Computed values

r²SCAN predicts that Ti$_6$MnCu$_4$Cd$_2$ (space group I4/mmm, tetragonal) has a magnetic moment per atom of 0.00 Bohr magnetons per atom. r2SCAN+rVV10 predicts that Cu$_2$AuSbSe$_4$ (space group I-42m, tetragonal) has a calculated E$_{gap}$ of 0.00 eV. r²SCAN gives the (331) surface of Sc2OsGa (space group Fm-3m) a surface energy σ of 1.67 J/m2. r2SCAN+rVV10 predicts that ZnCl2 (space group P42/mnm) has a calculated density of 3.66 g cm⁻³, an energy relative to competing phases of 60 meV/atom and an E$_{coh}$ of 2.80 eV per atom. When ZnCl2 (phase not stated) is measured, the density is 2.9 g/cm³ (298 K) and the cohesive energy is 789.14 kJ/mol, or 2.7263 eV per atom (standard enthalpy of atomisation at 298 K). r2SCAN+U predicts that the (001) surface plane of Cu$_3$Al$_4$O$_8$ (space group P2$_1$/c, monoclinic) has a surface energy σ of 1.57 J/m2. HSE predicts that AlCrO$_3$ (space group R32, rhombohedral) has a calculated E$_{gap}$ of 5.08 eV. r²SCAN predicts that interstitial H in Sc2Ni4Al3 (space group Cmce) has a net spin moment change of the simulation cell after inserting one hydrogen atom of 0.00 μB. r2SCAN+rVV10 gives the (20-21) surface of TlBi2 (space group P6/mmm) a surface energy σ of 0.45 J/m2. r²SCAN gives MoIn$_{15}$Al$_{16}$Sb$_{32}$ (space group P-42m, tetragonal) (remark: the magnetic order is undecided) a magnetic moment per atom of 0.05 Bohr magnetons per atom. r2SCAN+rVV10 gives RbLa$_4$InTe$_4$ (space group P2/m, monoclinic) a magnetic moment per atom of 0.00 Bohr magnetons per atom. RPBE gives the (010) surface plane of NbNi$_2$Cu$_2$ (space group Cmcm, orthorhombic) (remark: on (010), C next to Cu, O to Cu and Nb) an E$_{ads}$(dissociated CO$_2$, adjacent fragments, RPBE) of 0.30 eV. r²SCAN gives Al8Sn5N8 (space group P3m1) a calculated density of 5.11 g cm⁻³, an energy relative to competing phases of 75 meV/atom, an E$_{coh}$ of 5.14 eV per atom and a DOS(E$_F$) of 0.11 per eV per atom. G₀W₀@r2SCAN gives InAlO$_3$ (space group Pnma, orthorhombic) (start: r²SCAN) a minimum direct band gap E$_g$ (G0W0 on r2SCAN) of 4.74 eV and a lowest direct bandgap relative to the fundamental bandgap (one-shot GW from r2SCAN) of 0.00 eV. RPBE predicts that the (110) surface plane of NiBe$_3$ (space group Fm-3m, cubic) has an adsorption energy of atomic hydrogen at the GGA-RPBE level of -0.42 eV. rev-vdW-DF2 gives NaSb$_4$I$_{12}$Br$_7$Cl$_{24}$ (space group P1, triclinic) (remark: with spin-orbit coupling) an energy relative to competing phases of 41 meV/atom. HSE predicts that ThAgAsO (space group R-3m) has a calculated E$_g$ (direct) of 1.50 eV and a calculated band gap with SOC of 1.26 eV. r²SCAN gives Sm$_5$Ag$_{11}$In$_4$ (space group I4/m, tetragonal) (remark: 4f moments left out) a magnetic moment per atom of 0.00 Bohr magnetons per atom. r²SCAN predicts that MnV$_2$Se$_3$ (space group P6$_3$/mmc, hexagonal) has a calculated density of 5.71 g cm⁻³, an energy relative to competing phases of 44 meV/atom and an E$_{coh}$ of 4.34 eV per atom. r2SCAN+rVV10 predicts that KLa$_3$In$_2$Te$_3$ (space group P3m1, trigonal) has a compression modulus of 40 GPa. r²SCAN gives the (210) surface plane of LiGa$_2$Al$_3$O$_8$ (space group P4$_3$32, cubic) a surface energy σ of 1.92 J/m2. r²SCAN gives Y$_4$Be$_3$O$_9$ (space group R3, rhombohedral) a ΔH$_f$ of -3.37 eV per atom. r2SCAN+rVV10, for its lowest face gives NaLiLa$_7$Co$_4$Zn$_4$B$_4$ (space group I4mm, tetragonal) a surface energy γ of 0.31 J/m2 and a Φ of 2.66 eV. r²SCAN predicts that Zr$_3$Re$_2$Si$_3$C (space group P6$_3$/mcm, hexagonal) has a calculated density of 9.20 g cm⁻³, an energy relative to competing phases of 108 meV/atom, an E$_{coh}$ of 6.68 eV per atom and a DOS(E$_F$) of 0.42 per eV per atom. r²SCAN predicts that K$_3$Bi$_3$Se$_4$S$_2$ (space group P-3m1, trigonal) has a calculated density of 5.29 g cm⁻³, an energy relative to competing phases of 4 meV/atom and an E$_{coh}$ of 3.04 eV per atom. HSE06, as a correction to r2SCAN+rVV10 predicts that the (010) surface plane of CsTbBr$_4$ (space group P-1, triclinic) (against: Si) (remark: about 0.7 eV more on a face of like energy; 4f levels left out) has an ionization potential from the HSE06 hybrid functional of 7.31 eV and an electron affinity χ calculated with HSE06 of 2.40 eV. r2SCAN+rVV10 predicts that a neutral Br vacancy in Cs2AgBr3 (space group Pnma) (Br-rich) has an E$_f$ of 3.42 eV. HSE gives Y3BO6 (space group Pnma) a magnetic moment per atom of 0.00 Bohr magnetons per atom. r²SCAN predicts that Pt$_8$Pb (space group P-31m, trigonal) has a ΔH$_f$ of 0.00 eV per atom. HSE gives LiCu$_3$Zr$_2$O$_6$ (space group C2/m, monoclinic) a calculated E$_g$ (direct) of 3.60 eV and a calculated band gap with SOC of 3.48 eV. r²SCAN gives a He interstitial (He$_{\mathrm{i}}$) in κ-Hf$_9$Mo$_4$P (remark: in a cell of 28 atoms) a binding energy E$_b$ of one inserted He atom of -2.53 eV and a partial atomic volume of a single added He atom of 5.2 Å3. r²SCAN gives cubic inverse perovskite Ca$_3$SiO a calculated density of 2.64 g cm⁻³, an energy relative to competing phases of -25 meV/atom and an E$_{coh}$ of 4.39 eV per atom. r²SCAN gives Sc$_3$Zr$_5$N$_8$ (space group R-3m, rhombohedral) a ΔH$_f$ of -2.06 eV per atom.